DFT results

compound & symmetry & method & result \\
\hline
Cr$_2$MnGeN & I4/mcm, tetragonal & r2SCAN meta-GGA & Mn quadrupolar coupling constant C$_Q$ (absolute value) 37.8 MHz; highest Mn NQR frequency 11.3 MHz; principal component of the electric field gradient at the germanium site -8.39 ×10²¹ V/m²; asymmetry parameter η of the Ge EFG tensor 0.00; Ge quadrupolar coupling constant C$_Q$ (absolute value) 39.7 MHz; highest Ge NQR frequency 6.62 MHz \\
Pd$_4$Pt$_4$Ga & I4/mmm, tetragonal & r2SCAN meta-GGA & Ga quadrupolar coupling constant C$_Q$ (absolute value) 4.52 MHz; highest Ga NQR frequency 2.26 MHz \\
Cu$_2$ZnF$_8$ & P2$_1$/c, monoclinic & r2SCAN meta-GGA & Zn quadrupolar coupling constant C$_Q$ (absolute value) 5.71 MHz; highest Zn NQR frequency 1.55 MHz \\
Nd2Hf2O5S2 & I4/mmm & r2SCAN meta-GGA & S quadrupolar coupling constant C$_Q$ (absolute value) 0.191 MHz; highest S NQR frequency 0.095 MHz \\